Computed values

Q: What does r2SCAN+rVV10 give for C2H2-adsorbed α-cristobalite SiO2 (101) surface, 4.9 single silanol groups/nm² (molecular adsorbate, areal density 0.61 nm⁻²) (remark: at best metastable, as a reacted form is lower in r2SCAN+rVV10)?
A: The min. nonbonded d(H···O), H in adsorbate, O in surface is 2.10 Å, the largest C-H bond length change upon adsorption is 0.011 Å and the largest C-C bond length change, adsorbed minus free molecule is 0.004 Å.